Simulation summary

Sc4MgTiOs4 [P4/m] by DFT (PBEsol) → mass density 10.16 g/cc, Fermi-level density of states 0.60 per eV per atom
Tb2CrTaO7 [P4122] by r2SCAN+U → bulk modulus K 193 GPa
LiSc3C [Pm-3m], (210) surface by r2SCAN meta-GGA → workfunction 3.1 eV
Ni3InGa2 [P-3m1] by r2SCAN meta-GGA → modulus of elasticity in shear 53 GPa, Young's modulus 141 GPa
Rb3InAs2 [Ibam] by r2SCAN with spin-orbit coupling → E_inv (r2SCAN, negative for inverted bands) 0.88 eV
behierite (tantalum borate) by r2SCAN, quasi-harmonic to first order → linear thermal expansivity α averaged from 300 K to 1000 K using the r2SCAN meta-GGA 4.5 ppm/K, constant-volume thermal pressure coefficient at 300 K from the r2SCAN functional 2.65 MPa/K, linear thermal expansion coefficient along the a axis at 300 K (r2SCAN) 3.2 ppm/K, r2SCAN lattice thermal expansion coefficient (1/b)(db/dT) at 300 K 3.2 ppm/K, coefficient of linear thermal expansion parallel to c at 300 K from DFT with the r2SCAN functional 2.9 ppm/K
LuZrPd6 [Fm-3m] by r2SCAN meta-GGA → bulk modulus K 169 GPa
magnesium hexafluorosilicate [R-3], temperature: 300 by r2SCAN meta-GGA → phonon thermal conductivity along the c axis at 300 K from r2SCAN Boltzmann transport calculations 9.49 W/m·K
NiB4O7 [Ama2] by Boltzmann equation in r2SCAN+U (remark: without scattering by spins) → lattice thermal conductivity anisotropy κ_max/κ_min at 300 K (r2SCAN+U, BTE) 1.39, r2SCAN+U BTE phonon thermal conductivity κph in the direction of poorest heat conduction at 300 K 17.44 W/m·K, isotropically averaged lattice contribution to the thermal conductivity at 300 K (DFT+U, r2SCAN functional) 21.1 W/m·K
LiMn3Ge2Te6 [R-3m] by r2SCAN meta-GGA → E_f -0.4 eV atom⁻¹
LaTa3O9 [Pnma] by HSE06 hybrid DFT → calculated smallest valence-to-conduction band separation at the same k-point 4.34 eV, calculated band-gap energy (incl. SOC) 4.31 eV [experimental value: LaTa3O9 (perovskite): band gap = 3.87 eV]
CsAsO3 [P21/c] by r2SCAN meta-GGA → optical dielectric constant calculated with r2SCAN 2.60